Calculated properties

transition-state theory on r2SCAN+rVV10 run on otherwise clean Si(001)-2×1 with rebonded SB steps, reaction GeH3* → GeH2* + H* (decomposition of an adsorbed fragment; the group's H moves to a surface Si atom that is two bonds from its site, and its Ge atom bonds to a surface Si atom that is bonded to its site) at two neighbouring rebonded atoms at a step's foot (Si-GeH3 and Si-H), 4.73 nm² cell (remark: this method missed its lab check on barriers; a bare dimer is flat rather than buckled in some state; a spin crossing wasn't calculated; its electronic state is in doubt; the steps were kept buckled, though a level form with spins is lower in some methods) finished: log10 k (k in s⁻¹) at 400 °C = 9.0, log10 k (k in s⁻¹) at 600 °C = 9.9, log10 k (k in s⁻¹) at 800 °C = 10.4, log10 k (k in s⁻¹) at 1000 °C = 10.8
transition-state theory on RPBE//r2SCAN+rVV10 run on hydroxylated rutile SnO2 (110) surface with terminal and bridging OH densities of 4.7 and 4.7 nm⁻² respectively, reaction O-H* + InCp → O-In* + CpH (first ligand exchange), 1.29 nm² cell (remark: r2SCAN+rVV10 missed its lab check on barriers; a higher saddle may lie on the way; sensitive to the slab's thickness; the path was followed in a higher electronic state) finished: log10[k(100 °C)/s⁻¹], starting from the adsorbed state = 1.6, log10[k(200 °C)/s⁻¹], starting from the adsorbed state = 4.2, log10[k(300 °C)/s⁻¹], starting from the adsorbed state = 6.0, log10[k(400 °C)/s⁻¹], starting from the adsorbed state = 7.3
transition-state theory on r2SCAN+rVV10 run on amorphous InGaZnO4 with 6.9 OH per nm², reaction O-H* + ZrCp(NMe2)3 → O-Zr(C5H5)(NMe2)2* + HNMe2 (first ligand exchange), 1.16 nm² cell (remark: this method missed its lab check on barriers; a barrierless path may exist; a higher saddle may lie on the way; one patch of a glass that a learned potential made) finished: base-10 log of the elementary-step rate constant, in s⁻¹, from the adsorbed initial state at 100 °C = -2.4, base-10 log of the elementary-step rate constant, in s⁻¹, from the adsorbed initial state at 200 °C = 0.8, base-10 log of the elementary-step rate constant, in s⁻¹, from the adsorbed initial state at 300 °C = 2.9, base-10 log of the elementary-step rate constant, in s⁻¹, from the adsorbed initial state at 400 °C = 4.4
transition-state theory on RPBE//r2SCAN+rVV10 run on hydroxyl-covered (0001) face of hexagonal La2O3 with an areal density of 10.0 OH nm⁻², reaction O-H* + O-La(C5H5)2* → (O)2La(C5H5)* + CpH (later ligand exchange; following O-H* + LaCp3 → O-La(C5H5)2* + CpH; the grafted La is bonded to one O and two OH of the surface), 1.20 nm² cell (remark: r2SCAN+rVV10 missed its lab check on barriers) finished: log10 k (k in s⁻¹) at 100 °C = 1.4, log10 k (k in s⁻¹) at 200 °C = 3.8, log10 k (k in s⁻¹) at 300 °C = 5.4, log10 k (k in s⁻¹) at 400 °C = 6.5
transition-state theory on HSE06-D3(BJ)//r2SCAN+rVV10 run on hydroxyl-terminated β-Ga2O3(010), 5.8 terminal OH and 5.8 bridging OH per nm², reaction O-H* + O-GaCl2* → (O)2GaCl* + HCl (later ligand exchange; following O-H* + GaCl3 → O-GaCl2* + HCl; the grafted Ga is bonded to one O and two OH of the surface), 1.37 nm² cell (remark: r2SCAN+rVV10 missed its lab check on barriers; a lower path may exist; the products lie above the transition state; the saddle may be that of another motion) finished: log10 k (k in s⁻¹) at 100 °C = -5.0, log10 k (k in s⁻¹) at 200 °C = -1.1, log10 k (k in s⁻¹) at 300 °C = 1.5, log10 k (k in s⁻¹) at 400 °C = 3.3
transition-state theory on ωB97M-V//r2SCAN+rVV10 run on α-AlF3 (01-12) surface with one additional AlF3 unit on it, ligand transfer F* + Hhfac → hfac* + HF, which hands hfac to the added Al atom (originally bonded to 5 F), 1.92 nm² cell (remark: r2SCAN+rVV10 missed its lab check on barriers; a higher saddle may lie on the way; a lower path may exist; the barrier may be largely the molecule's release from another site; the products lie above the transition state) finished: log10 of the kinetic constant in s⁻¹ for the adsorbed molecule passing over the barrier at 150 °C = -11.4, log10 of the kinetic constant in s⁻¹ for the adsorbed molecule passing over the barrier at 250 °C = -6.8, log10 of the kinetic constant in s⁻¹ for the adsorbed molecule passing over the barrier at 350 °C = -3.7
transition-state theory on HSE06-D3(BJ)//r2SCAN+rVV10 run on unpassivated, adsorbate-free Ge(001) surface, 2×1, reaction PH2C(CH3)3(g) → PHC(CH3)3* + H* (dissociative adsorption) at neighbouring atoms of two dimers in one row (bare Ge and bare Ge), 2.56 nm² cell (remark: r2SCAN+rVV10 missed its lab check on barriers) finished: log10[k(300 °C)/s⁻¹], starting from the adsorbed state = 5.3, log10[k(400 °C)/s⁻¹], starting from the adsorbed state = 6.5, log10[k(500 °C)/s⁻¹], starting from the adsorbed state = 7.3
transition-state theory on HSE06-D3(BJ)//r2SCAN+rVV10 run on otherwise clean InN(10-10), reaction Al(CH3)2* → AlCH3* + CH3* (decomposition of an adsorbed fragment; the group's CH3 moves to a surface In atom that is three or more bonds from its site, and its Al atom bonds to a surface N atom that is two bonds from its site) at two bonded surface atoms (In-H and N-Al(CH3)2), 1.61 nm² cell (remark: r2SCAN+rVV10 missed its lab check on barriers) finished: log10 of the rate constant in s⁻¹ from an intermediate at 400 °C = 11.6, log10 of the rate constant in s⁻¹ from an intermediate at 550 °C = 11.8, log10 of the rate constant in s⁻¹ from an intermediate at 700 °C = 11.9